CoPtNi₆ (P6̄m2), neutral Ni vacancy (VNi) (site 1 of 2), 24-atom cell, from the pure elements | BEEF-vdW (remark: doubtful: it includes the strain energy of another functional's geometry) | formation energy: 0.95 eV
YRh₂As₂ (P4/nmm), neutral Rh vacancy (VRh) (5-fold site), 30-atom cell, from the pure elements | HSE06 (remark: doubtful: it includes the strain energy of another functional's geometry) | formation energy: 1.57 eV
ordered Pb₃SnSe₃.₅Te₀.₅ (Pm), neutral interstitial Sn (Snᵢ), 32-atom cell, from the pure elements | HSE06 (remark: doubtful: it includes the strain energy of another functional's geometry) | formation energy: 2.11 eV
InAl₂As₃ (P1), neutral As vacancy (VAs) (site 4 of 6), 24-atom cell, from the pure elements | PBEsol | formation energy: 2.44 eV
TiPtAl (P6₃/mmc), neutral antisite Al on the Ti sublattice (AlTi), 36-atom cell, from the pure elements | PBEsol | formation energy: 0.53 eV
In₄BiTe₃ (I4/mmm), neutral In vacancy (VIn) (next to 1 Bi and 5 Te), 32-atom cell, from the pure elements | HSE06 (remark: doubtful: it includes the strain energy of another functional's geometry) | formation energy: 0.62 eV
W4MoGe5Si5 (Cm), neutral Ge vacancy (next to 2 Ge, 3 Si and 5 W), 30-atom cell, from the pure elements | r2SCAN | formation energy: 1.69 eV
Nb4AlC2P (P-6m2), neutral C-on-P antisite, 32-atom cell, from the pure elements | r2SCAN+SOC | formation energy: 1.98 eV
RuPt₄Pd (P4/mmm), neutral Pd vacancy (VPd), 54-atom cell, from the pure elements | GAM (remark: doubtful: it includes the strain energy of another functional's geometry) | formation energy: 1.22 eV
Al3BP2As2 (R3m), neutral As-on-P antisite (site 1 of 2), 32-atom cell, from the pure elements | r2SCAN | formation energy: 0.37 eV
Pd₇BiAs₂ (Fmmm), neutral Pd vacancy (VPd) (10-fold site), 30-atom cell, from the pure elements | r2SCAN | formation energy: 0.77 eV
V3N2 (R-3c), neutral N vacancy, 40-atom cell, V-rich | PET-OMat-S (machine-learned potential) | formation energy: -0.23 eV
WSTe, neutral antisite S on the W sublattice (SW) (6-fold site) in a sheet, 36-atom cell, from the pure elements | HSE06 | formation energy: 5.34 eV
TaMoCuAl₈ (Cm), neutral Al vacancy (VAl) (next to 8 Al, 2 Mo and 2 Ta), 33-atom cell, from the pure elements | optB88-vdW (remark: doubtful: it includes the strain energy of another functional's geometry) | formation energy: 1.61 eV
LiTlCl₄ (C2/m), neutral interstitial Li (Liᵢ), 36-atom cell, from the pure elements | LDA (remark: doubtful: it includes the strain energy of another functional's geometry) | formation energy: -2.59 eV
Hf3Zr7Ga3Sb3 (P-62m), neutral Hf-on-Zr antisite (15-fold site), 32-atom cell, from the pure elements | PBEsol | formation energy: 0.28 eV
Pb7S4Se3 (Cm), neutral Pb vacancy (site 6 of 7), 42-atom cell, from the pure elements | HSE06 (remark: doubtful: it includes the strain energy of another functional's geometry) | formation energy: 2.55 eV
Sr₄Fe₃IrSi₄ (P4̄m2), neutral Fe vacancy (VFe) (site 3 of 3), 24-atom cell, from the pure elements | HSE06 (remark: doubtful: it includes the strain energy of another functional's geometry) | formation energy: 0.06 eV
RbK2LaI6 (R3), neutral La-on-K antisite (site 2 of 2), 30-atom cell, from the pure elements | PBEsol | formation energy: 1.59 eV
NpPd3 (Pm-3m), neutral Pd interstitial, 32-atom cell, Pd-rich | r2SCAN (remark: doubtful: it includes the strain energy of another functional's geometry) | formation energy: 0.75 eV
ScZrCoGe₂ (C2/m), neutral interstitial Zr (Zrᵢ), 30-atom cell, from the pure elements | r2SCAN | formation energy: 4.19 eV
La₅PSe₄ (I4/mmm), neutral interstitial Se (Seᵢ), 30-atom cell, from the pure elements | PBEsol | formation energy: 0.66 eV
CsAuTeSe2 (C2/c), neutral Au-on-Te antisite, 30-atom cell, from the pure elements | PBEsol | formation energy: 0.58 eV
YCo₃Cu₂ (P6/mmm), neutral Cu vacancy (VCu), 36-atom cell, from the pure elements | SevenNet-l3i5 (machine-learned potential) | formation energy: 1.02 eV
Hf₂RuGe₂ (P4/mbm), neutral Ru vacancy (VRu), 30-atom cell, from the pure elements | HSE06 (remark: doubtful: it includes the strain energy of another functional's geometry) | formation energy: 2.74 eV
KNaSn2Cl6 (R3), neutral Na-on-Sn antisite (3-fold site), 30-atom cell, from the pure elements | r2SCAN (remark: doubtful: it includes the strain energy of another functional's geometry) | formation energy: -1.52 eV
Pd4AuZn5 (P4/mmm), neutral Zn vacancy (site 2 of 3), 40-atom cell, from the pure elements | PBEsol | formation energy: 1.15 eV
In₂GaAl₃Sb₆ (P4̄m2), neutral Sb vacancy (VSb) (site 3 of 3), 24-atom cell, from the pure elements | PET-OMAD-S (machine-learned potential) | formation energy: 2.56 eV
Zr₆CoSe₂ (P31m), neutral Zr vacancy (VZr) (11-fold site), 27-atom cell, from the pure elements | r2SCAN | formation energy: 1.81 eV
Sr₂LaInTe₄ (P2/m), neutral antisite In on the Te sublattice (InTe) (next to 2 In, 1 La and 3 Sr), 32-atom cell, from the pure elements | PET-OMat-S+D3(BJ) (machine-learned potential) | formation energy: 3.17 eV
CsFe₂S₃ (C2/m), neutral Fe vacancy (VFe), 24-atom cell, from the pure elements | PET-OMat-S+D3(BJ) (machine-learned potential) | formation energy: 1.66 eV
HfSnSSe3, neutral S-on-Sn antisite in a sheet, 24-atom cell, from the pure elements | HSE06 | formation energy: 2.55 eV